AsClHg3I2 (Pm, monoclinic) was studied in PBEsol+SOC, where its lowest optical phonon at the zone centre (negative if imaginary) equals 19.76 cm⁻¹.
Within r2SCAN+SOC, HfOSc2V (P4/mmm, tetragonal) (remark: not the ground state) is found to have a density of states within about 0.2 eV of the Fermi level of 0.747 states/eV per atom, a largest spin moment on one atom of 2.048 μB and a largest orbital moment on one atom, in size of 0.100 μB.
AsMg2Sb3Sr4 (Cm, monoclinic) was studied in PBEsol, where its volume equals 31.9 Å³ per atom.
SnGe5Si2 (Cmm2) was studied in LDA (remark: without LO-TO splitting), where its highest zone-center phonon equals 388 cm⁻¹.
Within LDA, AlGaPd2 (Cmcm, orthorhombic) is found to have a density of states within about 0.2 eV of the Fermi level of 0.340 states/eV per atom.
MgCu2Ga (P4/mmm) (+3.6% shear strain between [100] and [001]) was studied in r2SCAN, where its lowest optical phonon at the zone centre (negative if imaginary) equals 87.81 cm⁻¹.
Within MS0, As4BeGe2Zn (I-42m, tetragonal) is found to have a computed band gap of 0.16 eV.
MgBe4S2Se3 (R3m) was studied in PBEsol, where its static dielectric constant equals 7.9.
Within r2SCAN, AlCo4Nb (F-43m, cubic) is found to have a computed band gap of 0.00 eV.
Within PBEsol, BiClInLaS4 (Cm, monoclinic) is found to have a bulk modulus of 51 GPa.
NbSi2Ta2Zr (I4mm, tetragonal) was studied in TM, where its formation energy equals -0.68 eV per atom.
Within r2SCAN, alpha-B (R-3m, rhombohedral) (+0.75% uniaxial strain parallel to [11-20]) (remark: without LO-TO splitting) is found to have a highest zone-center phonon of 1187 cm⁻¹.